formula & space group & theory & net moment [μB/atom] \\
\hline
SnVNbTi & P4/nmm & DFT-r2SCAN & 0.00 \\